With r²SCAN, we obtain for Ti4Co9Be5 (space group P-3m1) an E_form of -0.31 eV per atom.

With r²SCAN, we obtain for CsRbNiO3 (space group Ama2) a highest magnetic moment on any atom of 1.79 μ_B, a μ_0M_s of 0.00 T and an energy gain of the FM state over the most stable alternative spin configuration of -326 meV per magnetic atom.